With HSE06-D3(BJ)//r2SCAN+rVV10 with a CCSD(T) cluster correction, we obtain for the etch step (*Ge)GeCl3 → *GeCl + GeCl2(g) (GeCl2 leaving; once the site has reacted with 2 HCl) on Cl-terminated Ge(100)-(2×1), one Cl per dimer atom (1.28 nm² surface cell) (remark: r2SCAN+rVV10 missed its lab check on desorption; includes the strain of a crowded layer) a ΔE to the separated products of 0.66 eV and an energy of the desorbed gaseous product relative to its adsorbed state of 0.51 eV. With HSE06 on r2SCAN geometries, we obtain for an O atom (bonded to 3 In and 1 Ga; 3.46 Å from the defect) at an O vacancy holding two H (charge 0; as two H on metals; the missing O was bonded to 2 In and 2 Ga; nearest metals Ga at 2.1 Å, In at 2.1 Å, Ga at 2.2 Å, In at 2.5 Å and Ga at 3.3 Å) in amorphous oxide of In and Ga in the atomic ratio 3:1 (remark: such values missed their lab check; a learned potential made the glass) an oxygen-17 quadrupolar coupling C_Q of 1.11 MHz.